Computed values

Q: What does r2SCAN+rVV10+SOC give for the La$_2$AlSi(010) surface (Pmc2$_1$) (thickness t = 12.1 Å)?
A: The surface formation energy is 1.28 J/m².

Q: What does r²SCAN give for the Sc$_3$RhAl$_3$Si$_2$(10-10) surface (P-62m) (thickness t = 11.4 Å)?
A: The DOS near E$_F$ (about ±0.2 eV) is 0.399 states/eV per atom.

Task: estimate the PET-MAD-S 1.6 (machine-learned potential) result for the (0001) surface of Ca3InN3 (P63/m) (7.5 Å film).
Answer: surface formation energy 0.61 J/m²

Q: What does r²SCAN give for neutral interstitial gold (Au$_{\mathrm{i}}$) in AuAg$_{12}$In$_2$Sn (P4mm) (supercell of 32 atoms)?
A: The DOS near E$_F$ (about ±0.4 eV) is 0.268 states/eV per atom.

Q: What does PBEsol give for Pt substituting for Pd (11-fold site) in ZrPd6Si4 (P-6m2) (1 in 36)?
A: The substitution energy is -0.13 eV.

Q: What does rev-vdW-DF2 give for a neutral carbon-site vacancy (V$_{\mathrm{C}}$) (site 3 of 3) in TaNbCN (P3m1) (supercell of 48 atoms)?
A: The DOS near E$_F$ (about ±0.4 eV) is 0.383 states/eV per atom.

Q: What does r2SCAN+D4 give for CsRbHOCl (Cm)?
A: The V/N is 26.5 A^3/atom.

Q: What does HSE06 give for F substituting for O in SrHOBr (C2/m) (1 in 8)?
A: The calculated max. energy gap near E$_F$ is 5.248 eV and the calculated highest occupied to lowest unoccupied eigenvalue gap is 0.000 eV.